We ran HSE06 on BrCl₂Cs₂IPb in Imm2, orthorhombic (remark: doubtful: it includes the strain energy of another functional's geometry) and found that its ΔH_mix relative to Cs₂PbBr₃I (I4mm) and Cs₂PbCl₃I (I4mm) is 6.955 meV per atom.